First-principles data

hexagonal Si₂V (space group P6₂22, No. 180), oxygen interstitial (Oᵢ), another low site, O next to 2 Si and 1 V, 1.39 Å from the nearest ideal Si site | DFT (r2SCAN) | ħω_min of the three O normal modes (frozen host) 28 meV | ħω_2 of O in the frozen host (ω1 ≤ ω2 ≤ ω3) 79 meV | ħω_max of the three O modes (fixed host) 80 meV
cubic CZr (space group Fm-3m, No. 225), oxygen interstitial (Oᵢ), most stable site, O takes a site of C and pushes that atom out, O next to 6 Zr and 1 C, host C displaced off the lattice sites | DFT (r2SCAN) | ħω_min of the three O normal modes (frozen host) 40 meV | ħω_2 of O in the frozen host (ω1 ≤ ω2 ≤ ω3) 43 meV | ħω_max of the three O modes (fixed host) 43 meV
hexagonal B₂Nb (space group P6/mmm, No. 191), oxygen trapped by the niobium vacancy, O next to 2 B | DFT (r2SCAN) (remark: the real crystal is probably full of vacancies, unlike this ideal one) | ħω_min of the three O normal modes (frozen host) 63 meV | ħω_2 of O in the frozen host (ω1 ≤ ω2 ≤ ω3) 82 meV | ħω_max of the three O modes (fixed host) 88 meV